First-principles data

When a Zn atom (bonded to 5 O at 1.97 to 2.16 Å) in amorphous In-Ga-Zn oxide (In:Ga:Zn = 3:2:1) (defect-free, quenched sample 6) is calculated with r2SCAN with semicore states (remark: such values missed their lab check; a learned potential made the glass; the sign means little, as η is near 1), the nuclear quadrupole coupling constant C_Q of ⁶⁷Zn is 18.1 MHz.

We ran r2SCAN with semicore states on a Zn atom (bonded to 4 O at 1.93 to 2.00 Å) in amorphous InZnO_x (In/Zn = 1/5) (quenched sample no. 4, free of defects) (remark: such values missed their lab check; a learned potential made the glass; the sign means little, as η is near 1) and found that its nuclear quadrupole coupling constant C_Q of ⁶⁷Zn is -17.0 MHz.

We ran LAK on r2SCAN geometries on a Zn atom (bonded to 4 O at 1.90 to 2.06 Å) in amorphous InZnO_x (In/Zn = 1/2) (quenched sample no. 4, free of defects) (remark: such values missed their lab check; a learned potential made the glass) and found that its nuclear quadrupole coupling constant C_Q of ⁶⁷Zn is -18.5 MHz.

When a Zn atom (bonded to 4 O at 1.94 to 2.03 Å) (the higher in coupling of 2 such) in amorphous Ga-Zn oxide (Ga:Zn = 1:5) (defect-free, quenched sample 5) is calculated with r2SCAN with semicore states (remark: such values missed their lab check; a learned potential made the glass), the nuclear quadrupole coupling constant C_Q of ⁶⁷Zn is 24.9 MHz.

When a Zn atom (bonded to 3 O at 1.88 to 1.95 Å) in amorphous GaZnO_x (Ga/Zn = 1/2) (quenched sample no. 4, free of defects) is calculated with LAK on r2SCAN geometries (remark: such values missed their lab check; a learned potential made the glass), the nuclear quadrupole coupling constant C_Q of ⁶⁷Zn is 53.2 MHz.

When a Zn atom (bonded to 4 O at 1.97 to 2.07 Å) in a-In–Ga–Zn–O with cation ratio In:Ga:Zn = 1:4:1 (quenched sample no. 3, free of defects) is calculated with r2SCAN with semicore states (remark: such values missed their lab check; a learned potential made the glass), the nuclear quadrupole coupling constant C_Q of ⁶⁷Zn is -11.9 MHz.

When a Zn atom (bonded to 3 O; to 4 O without the defect; 1.59 Å from the defect) (the higher in coupling of 2 such) at an O vacancy (charge 0; the missing O was bonded to 1 In and 2 Zn; nearest metals Zn at 1.6 Å, Zn at 1.6 Å, In at 1.8 Å, In at 3.1 Å and In at 3.6 Å) in amorphous In-Zn oxide (In:Zn = 5:1) is calculated with HSE06 on r2SCAN geometries (remark: such values missed their lab check; a learned potential made the glass), the nuclear quadrupole coupling constant C_Q of ⁶⁷Zn is 30.5 MHz.

We ran HSE06 on r2SCAN geometries on a Zn atom (bonded to 4 O; 3.44 Å from the defect) at an O vacancy holding one H (charge -1; as H on metal; the missing O was bonded to 2 In, 1 Ga and 1 Zn; nearest metals Ga at 2.1 Å, In at 2.2 Å, Zn at 2.2 Å, In at 2.4 Å and Zn at 3.2 Å) in a-In–Ga–Zn–O with cation ratio In:Ga:Zn = 1:3:2 (remark: such values missed their lab check; a learned potential made the glass; it may ionize in a larger cell; metals trap two of the electrons, and in HSE06 such forms are almost never as stable as charge +1) and found that its nuclear quadrupole coupling constant C_Q of ⁶⁷Zn is 24.4 MHz.

When a Zn atom (bonded to 5 O at 1.95 to 2.29 Å) in a-In–Ga–Zn–O with cation ratio In:Ga:Zn = 5:1:6 (quenched sample no. 7, free of defects) is calculated with r2SCAN with semicore states (remark: such values missed their lab check; a learned potential made the glass), the nuclear quadrupole coupling constant C_Q of ⁶⁷Zn is -27.0 MHz.

We ran LAK on r2SCAN geometries on a Zn atom (bonded to 4 O; 3.03 Å from the defect) at an O vacancy (charge +2; the missing O was bonded to 3 Ga and 1 Zn; nearest metals Ga at 2.4 Å, Ga at 2.4 Å, Ga at 2.5 Å, Zn at 2.7 Å and Zn at 3.0 Å) in amorphous GaZnO_x (Ga/Zn = 2/1) (remark: such values missed their lab check; a learned potential made the glass; includes a lasting rearrangement of the glass) and found that its nuclear quadrupole coupling constant C_Q of ⁶⁷Zn is 20.0 MHz.

We ran DFT (r2SCAN) on a Zn atom (bonded to 4 O; 3.70 Å from the defect) at an O vacancy (charge +2; the missing O was bonded to 2 In, 1 Ga and 1 Zn; nearest metals Zn at 2.3 Å, Ga at 2.3 Å, In at 2.4 Å, In at 2.4 Å and Zn at 3.7 Å) in InGaZnO₄ (amorphous, quench rate = 3 K/ps) (remark: such values missed their lab check; a learned potential made the glass) and found that its nuclear quadrupole coupling constant C_Q of ⁶⁷Zn is 28.7 MHz and its quadrupole asymmetry parameter η is 0.72.

We ran LAK on r2SCAN geometries on a Zn atom (bonded to 3 O; to 4 O without the defect; 2.60 Å from the defect) at an O vacancy (charge +2; the missing O was bonded to 1 In and 3 Zn; nearest metals Zn at 2.2 Å, Zn at 2.2 Å, In at 2.6 Å, Zn at 2.6 Å and Zn at 3.5 Å) in amorphous InZnO_x (In/Zn = 1/3) (remark: such values missed their lab check; a learned potential made the glass) and found that its nuclear quadrupole coupling constant C_Q of ⁶⁷Zn is 54.2 MHz.

When a Zn atom (bonded to 4 O; to 5 O without the defect; 2.43 Å from the defect) at an O vacancy (charge +2; the missing O was bonded to 1 Ga and 3 Zn; nearest metals Zn at 1.7 Å, Zn at 2.4 Å, Ga at 2.4 Å, Zn at 3.0 Å and Ga at 3.3 Å) in a-In–Ga–Zn–O with cation ratio In:Ga:Zn = 1:1:2 is calculated with DFT (r2SCAN) (remark: such values missed their lab check; a learned potential made the glass; includes a lasting rearrangement of the glass), the nuclear quadrupole coupling constant C_Q of ⁶⁷Zn is -21.0 MHz and the quadrupole asymmetry parameter η is 0.70.

When a Zn atom (bonded to 4 O; 3.09 Å from the defect) at an O vacancy holding one H (charge +1; as H on metal; the missing O was bonded to 3 In; nearest metals In at 2.1 Å, In at 2.2 Å, In at 2.5 Å, Zn at 3.1 Å and Zn at 3.1 Å) in amorphous InZnO_x (In/Zn = 2/1) is calculated with DFT (r2SCAN) (remark: such values missed their lab check; a learned potential made the glass), the nuclear quadrupole coupling constant C_Q of ⁶⁷Zn is 26.0 MHz and the quadrupole asymmetry parameter η is 0.32.

When a Zn atom (bonded to 4 O; 3.58 Å from the defect) at interstitial H (charge +1; as a hydroxyl; nearest metals Zn at 2.4 Å, Zn at 2.5 Å, In at 2.5 Å, Ga at 2.7 Å and In at 2.7 Å) in a-In–Ga–Zn–O with cation ratio In:Ga:Zn = 2:1:3 is calculated with HSE06 on r2SCAN geometries (remark: such values missed their lab check; a learned potential made the glass; includes a lasting rearrangement of the glass), the nuclear quadrupole coupling constant C_Q of ⁶⁷Zn is 12.4 MHz.

When a Zn atom (neighbours O at 1.96, 1.98, 2.07 and 2.24 Å; H at 1.68 Å; nearest metal Zn at 2.74 Å; 1.68 Å from the defect) at two interstitial H from a split H2 (charge 0; as one H on metal and a hydroxyl; the metals nearest to either H are Zn at 1.7 Å, Zn at 1.8 Å, Ga at 2.3 Å, Zn at 2.5 Å and In at 2.7 Å) in a-In–Ga–Zn–O with cation ratio In:Ga:Zn = 1:3:6 is calculated with LAK on r2SCAN geometries (remark: such values missed their lab check; a learned potential made the glass), the nuclear quadrupole coupling constant C_Q of ⁶⁷Zn is 12.2 MHz and the quadrupole asymmetry parameter η is 0.83.

When a Zn atom (bonded to 4 O; 3.83 Å from the defect) at an O vacancy (charge 0; the missing O was bonded to 2 Ga and 1 Zn; nearest metals Ga at 1.5 Å, Ga at 1.7 Å, Ga at 3.5 Å, Ga at 3.6 Å and Zn at 3.6 Å) in amorphous GaZnO_x (Ga/Zn = 1/1) is calculated with DFT (r2SCAN) (remark: such values missed their lab check; a learned potential made the glass; includes a lasting rearrangement of the glass), the nuclear quadrupole coupling constant C_Q of ⁶⁷Zn is 18.5 MHz and the quadrupole asymmetry parameter η is 0.58.

When a Zn atom (bonded to 4 O; 2.48 Å from the defect) at an O vacancy holding two H (charge +2; as one H on metal and a hydroxyl; the missing O was bonded to 4 In; nearest metals In at 2.1 Å, In at 2.3 Å, In at 2.3 Å, In at 2.6 Å and Ga at 3.5 Å) in a-In–Ga–Zn–O with cation ratio In:Ga:Zn = 3:1:2 is calculated with DFT (r2SCAN) (remark: such values missed their lab check; a learned potential made the glass), the nuclear quadrupole coupling constant C_Q of ⁶⁷Zn is -21.0 MHz and the quadrupole asymmetry parameter η is 0.36.

We ran HSE06 on r2SCAN geometries on a Zn atom (bonded to 6 O; 3.93 Å from the defect) at an O vacancy holding one H (charge -1; as H on metal; the missing O was bonded to 3 In and 1 Zn; nearest metals In at 1.8 Å, In at 2.1 Å, Zn at 2.2 Å, In at 2.3 Å and Ga at 3.2 Å) in a-In–Ga–Zn–O with cation ratio In:Ga:Zn = 2:1:1 (remark: such values missed their lab check; a learned potential made the glass; it may ionize in a larger cell; metals trap two of the electrons, and in HSE06 such forms are almost never as stable as charge +1; the sign means little, as η is near 1) and found that its nuclear quadrupole coupling constant C_Q of ⁶⁷Zn is -13.5 MHz.

We ran DFT (r2SCAN) on a Zn atom (neighbours O at 1.97, 2.04 and 2.04 Å; H at 1.58 Å; nearest metal Zn at 2.76 Å; 1.58 Å from the defect) at an O vacancy holding one H (charge -1; as H on metal; the missing O was bonded to 1 In and 2 Zn; nearest metals Zn at 1.8 Å, In at 2.4 Å, Zn at 2.4 Å, In at 3.4 Å and Zn at 3.7 Å) in amorphous InZnO_x (In/Zn = 1/1) (remark: such values missed their lab check; a learned potential made the glass; it may ionize in a larger cell; metals trap two of the electrons, and in HSE06 such forms are almost never as stable as charge +1) and found that its nuclear quadrupole coupling constant C_Q of ⁶⁷Zn is -23.7 MHz and its quadrupole asymmetry parameter η is 0.06.

When a Zn atom (bonded to 4 O; 2.88 Å from the defect) at interstitial H (charge -1; as H on metal; nearest metals Zn at 1.6 Å, Zn at 1.8 Å, Zn at 2.9 Å, In at 3.3 Å and Ga at 3.5 Å) in amorphous In-Ga-Zn oxide (In:Ga:Zn = 1:2:1) is calculated with DFT (r2SCAN) (remark: such values missed their lab check; a learned potential made the glass; usually not the lowest form at this charge; includes a lasting rearrangement of the glass; the sign means little, as η is near 1), the nuclear quadrupole coupling constant C_Q of ⁶⁷Zn is 20.6 MHz and the quadrupole asymmetry parameter η is 0.96.

We ran LAK on r2SCAN geometries on a Zn atom (neighbours O at 1.90, 1.94, 1.99 and 2.04 Å; nearest metal Zn at 3.08 Å; 2.09 Å from the defect) at an O vacancy (charge +2; the missing O was bonded to 3 In and 1 Zn; nearest metals Zn at 2.1 Å, In at 2.5 Å, In at 2.6 Å, In at 2.8 Å and Zn at 3.1 Å) in a-In–Ga–Zn–O with cation ratio In:Ga:Zn = 5:1:3 (remark: such values missed their lab check; a learned potential made the glass; includes a lasting rearrangement of the glass) and found that its nuclear quadrupole coupling constant C_Q of ⁶⁷Zn is -20.9 MHz and its quadrupole asymmetry parameter η is 0.34.